DFT results

compound; case; functional; remark; QCC C_Q for In-115 [MHz]; quadrupole asymmetry parameter η
amorphous InGaZnO4; In atom (bonded to 6 O at 2.13 to 2.21 Å), defect-free, melt-quenched sample 6; DFT-r2SCAN; "such values missed their lab check, which had only other elements; a learned potential made the glass"; 89; 0.66